| formula | space group | case | observed | functional | remark | result |
|---|---|---|---|---|---|---|
| ordered CuAlTe<sub>1.5</sub>Se<sub>0.5</sub> | C2 | (20-1) slab, top layer Cu, then Se, from the bulk band edges | - | r²SCAN+rVV10 | - | ionisation energy 5.02 eV |
| Ca5Ga2Sb6 | Pbam | Ge on Sb's site, site 4h at 0.02 0.4 0.5, in the growth that favours it most | - | r²SCAN+rVV10 with HSE06 band edges | further charges may be stable | defect formation energy E^f for a mid-gap Fermi level 0.26 eV |
| Mg3Si6P8 | P4332 | P vacancy, site 24e at 0.11 0.14 0.38 | - | r²SCAN with HSE06 band edges | further charges may be stable | (+1/0) defect level above the top of the valence band 1.26 eV; donor ionization energy (+1/0) 1.43 eV; acceptor ionization energy (0/−1) 1.53 eV; (0/−1) defect level below the bottom of the conduction band 1.15 eV |
| GeSbTe | Pnna | - | - | r²SCAN+rVV10 | - | energy cost of exfoliation per unit area (ΔE<sub>exf</sub>) 19.5 meV/Å^2; energy per atom required to isolate a layer from the bulk 100 meV per atom; monolayer ionization potential 5.22 eV |
| LaSc(PO<sub>4</sub>)<sub>2</sub> | P-3m1 | (10-12) slab, top layer O, then PO<sub>3</sub>, from the bulk band edges | - | HSE06 | - | conduction band minimum below the vacuum level 2.57 eV |
| MoO<sub>2</sub>Cl<sub>2</sub> | Pmm2 | - | MoO2Cl2 (phase not stated): density = 3.31 g/cm³ (290 K) | r²SCAN+rVV10 | - | energy above the ground-state hull 40 meV per atom; cohesive energy per atom 4.48 eV/atom; theoretical density 2.78 g/cc |
| Sr2P2S6 | P21/c | (011) surface, ending in SrS over 2 S | - | r2SCAN | - | half the trace of the surface stress tensor (tensile positive) 0.2 N/m |
| Ru<sub>2</sub>HfSi | Fm-3m | (111) slab, top layer a half layer of Ru, then Si, from the bulk band edges | - | r2SCAN | - | conduction band minimum below the vacuum level 3.98 eV |
| BaCe<sub>2</sub>FeS<sub>5</sub> | I4/mcm | (213) slab, top layer S, then BaFeS and CeS | - | r2SCAN | - | vacuum work function 3.85 eV |
| anti-Ruddlesden-Popper Ca<sub>4</sub>Sb<sub>2</sub>O | - | V<sub>O</sub>, defect formation energy minimized over growth conditions | - | r²SCAN+rVV10 with HSE06 band edges | further charges may be stable | energy of formation for net charge +2 with the electron chemical potential at the VBM -0.68 eV; energy of formation for net charge +1 with the electron chemical potential at the VBM -0.88 eV; energy of formation for net charge 0 with the electron chemical potential at the VBM 0.12 eV |
| CuIrSiS<sub>4</sub> | Imma | (110) slab, top layer a half layer of Cu, then 2 S, from the bulk band edges | - | HSE06 | - | ionisation energy 6.11 eV |
| ZnTe | - | V<sub>Zn</sub> | - | HSE06 | - | total magnetisation (charge state -1) 1 Bohr magnetons; total magnetisation (charge state -2) 0 Bohr magnetons |
| C12H12Cl4Cu2N6 | C2/c | (11-1) surface, ending in H (out of 3 H) over 2 H (out of 3 H) and 2 H, from the bulk band edges | - | HSE06 | - | ionisation energy 6.30 eV |
| SrSc<sub>2</sub>S<sub>4</sub> | Pnma | H<sub>i</sub> | - | r²SCAN with HSE06 band edges | - | (+1/−1) defect level above the top of the valence band 1.88 eV; (+1/−1) defect level below the bottom of the conduction band 0.45 eV |
| Rb3TiF7 | P4/mbm | (100) surface, ending in Rb over F, from the bulk band edges | - | HSE06 | - | ionisation energy 7.46 eV |
| 2H-SiC | - | Co<sub>Si</sub> | - | r²SCAN with HSE06 band edges | - | ZPL energy for hole capture by the -1 charge state 1.66 eV; lattice relaxation energy for hole capture by the -1 charge state 0.29 eV; mean phonon energy of the q → q + 1 hole-capture transition with q = -1 79 meV; lower bound on the electron–phonon coupling strength (Huang–Rhys S) for hole capture at defect charge -1 3.7; classical NMP hole-capture barrier (initial charge state -1) 1.60 eV; E<sub>em</sub> (radiative h⁺ capture, initial charge -1) 1.36 eV |
| Zr<sub>5</sub>Al<sub>3</sub>C | P6<sub>3</sub>/mcm | (0001) slab, top layer a half layer of Zr<sub>2</sub>C, then Zr<sub>3</sub>Al<sub>3</sub> | - | r2SCAN | - | Δz of surface Zr (positive away from the slab center) -0.07 angstrom; Δz of surface C (positive away from the slab center) -1.06 angstrom |
| CdTe | - | interstitial Ar diffusion, neutral charge state | - | HSE06 | - | energy barrier for three-dimensional migration 0.85 eV |
| BaSi7N10 | Pc | N vacancy, site 2a at 0.22 0.16 0.34 | - | r²SCAN with HSE06 band edges | further charges may be stable | number of unpaired electrons per defect of charge +3 0.00; number of unpaired electrons per defect of charge +2 1; number of unpaired electrons per defect of charge +1 0.00; number of unpaired electrons per defect of charge 0 1; number of unpaired electrons per defect of charge -1 0.00; number of unpaired electrons per defect of charge -2 1 |
| LiLa2OsO6 | P21/c | (010) surface, ending in O over O | - | r2SCAN | - | surface energy γ 1.22 J m-2 |
| Cr<sub>2</sub>NbSe<sub>6</sub> | C2/m | - | - | r²SCAN+rVV10 | - | calculated bandgap in the monolayer limit 0.00 eV |
| ordered InAs<sub>0.75</sub>P<sub>0.25</sub> | Pmm2 | C<sub>As</sub>, 2g (0, 0.25, 0.75), in the defect's most favourable growth limit | - | r²SCAN+rVV10 with HSE06 band edges | - | energy of formation for net charge 0 with the electron chemical potential at the VBM 2.82 eV; energy of formation for net charge -1 with the electron chemical potential at the VBM 2.84 eV |
| pyroxene-type BiGaO<sub>3</sub> | - | (012) slab, top layer 2 O, then BiGa | - | r2SCAN | - | calculated surface bandgap E<sub>g</sub> 2.40 eV |
| sulvanite Cu3NbTe4 | P-43m | Sb on Te's site, in the growth that favours it most | - | r²SCAN+rVV10 with HSE06 band edges | - | energy of formation for net charge 0 with the electron chemical potential at the VBM 1.40 eV; energy of formation for net charge -1 with the electron chemical potential at the VBM 1.64 eV |
| orthorhombic perovskite LaTmO<sub>3</sub> | - | Tm<sub>i</sub> | - | HSE06 | 4f levels left out | acceptor ionization energy (0/−1) 5.26 eV; (0/−1) defect level below the bottom of the conduction band 1.19 eV; (−1/−2) defect level above the top of the valence band 5.38 eV; (−1/−2) defect level below the bottom of the conduction band 1.07 eV; (−2/−3) defect level above the top of the valence band 5.47 eV; (−2/−3) defect level below the bottom of the conduction band 0.98 eV |
| CoFe<sub>2</sub>Se<sub>4</sub> | C2/m | isolated Mn solute atom | - | r2SCAN | it replaces Fe; with a chemical potential of -0.56 eV for the replaced atom | heat of solution ΔH<sub>sol</sub> from the pure element -1.46 eV |
| Rb<sub>2</sub>S<sub>2</sub> | P-62m | V<sub>Rb</sub>, 3g (0.64, 0, 0.5), in the defect's most favourable growth limit | - | r²SCAN+rVV10 with HSE06 band edges | further charges may be stable | defect formation energy E^f for a mid-gap Fermi level 0.68 eV |
| C<sub>18</sub>H<sub>32</sub>CdN<sub>6</sub>O<sub>8</sub> | C2 | V<sub>O</sub>, Wyck. 4c, x/a = 0.04, y/b = 0.62, z/c = 0.17 | - | r²SCAN+rVV10 with HSE06 band edges | - | E<sub>ZPL</sub> (electron capture, initial charge +1) 4.34 eV; Franck-Condon shift d<sub>FC</sub> for capture of an electron by a center of charge +1 2.16 eV; PL band maximum ħω_max for radiative capture of a CBM electron in charge state +1 2.18 eV; emission linewidth at 300 K for electron capture by the +1 charge state 1.02 eV |
| C<sub>15</sub>H<sub>12</sub>Br<sub>2</sub>N<sub>2</sub>O<sub>3</sub> | Cc | V<sub>H</sub>, Wyckoff 4a, (x, y, z) = (0.25, 0.03, 0.76), μ<sub>i</sub> fixed by the compound's decomposition products | - | r²SCAN+rVV10 with HSE06 band edges | further charges may be stable | energy of formation for net charge +1 with the electron chemical potential at the VBM 2.08 eV; energy of formation for net charge 0 with the electron chemical potential at the VBM 1.43 eV; energy of formation for net charge -1 with the electron chemical potential at the VBM 3.04 eV |
| Pt<sub>3</sub>In<sub>0.25</sub>Zn<sub>0.75</sub> | Pm-3m | random substitutional alloy | - | r2SCAN | - | enthalpy of formation -0.37 eV/atom |
| ordered AgGaSe<sub>1.5</sub>S<sub>0.5</sub> | C2 | V<sub>Se</sub>, Wyck. 4c, x/a = 0.24, y/b = 0.24, z/c = 0.27 | - | r²SCAN with HSE06 band edges | - | emission FWHM at 300 K for hole capture in charge state -1 0.27 eV |
| Co<sub>4</sub>Ga | I4/m | (101) slab, top layer Co, then Co and, on the other side, top layer Co, then Ga | - | r2SCAN | - | mean surface energy γ 2.30 J m-2; tensile surface stress averaged over both faces and all in-plane directions 1.7 N/m |